First-principles data

Q: What does HSE06 give for the Al-Na pair (Al_Si–Na_i) in α-quartz SiO2 (charge -1, spin 1/2, about C1 symmetry, nucleus: O with 2 Si at 1.60 to 1.61 Å, 3.83 Å from the atom with the most spin) (remark: this charge is never the stable one)?
A: The isotropic ¹⁷O hyperfine coupling a is -12.5 MHz, the axial ¹⁷O hyperfine coupling b (A∥ = a + 2b) is -0.93 MHz, the quadrupole coupling eQVzz/h of ¹⁷O is -5.38 MHz, the field-gradient asymmetry η is 0.17, the net spin on the atom (in its Voronoi cell) is 0.028 electrons and the net s spin on the atom (in its PAW sphere) is 0.001 electrons.

Q: What does r²SCAN give for the Al-Si pair (AlHf–SiHf) in o-HfO2 [Pca21] (charge -1, C1 symmetry, local vibrational mode: the 2nd highest of 3, mainly a stretch of O-Si)?
A: The share of the mode's kinetic energy (on an O 1.66 Å from the defect's Si) is 0.56, the share of the mode's kinetic energy (on an O 1.64 Å from the defect's Si) is 0.19, the share of the mode's kinetic energy (on the defect's Si) is 0.16 and the share of the mode's kinetic energy (on an O 1.68 Å from the defect's Si) is 0.03.